InAt3 (C2/m), sheet, 2 layers by rVV10 (remark: doubtful) → hole eff. mass (directional harmonic avg.) 0.524 m_e
LuLiSTe (P3m1) by r2SCAN+D3(BJ)+SOC → hole eff. mass (directional harmonic avg.) 0.330 m_e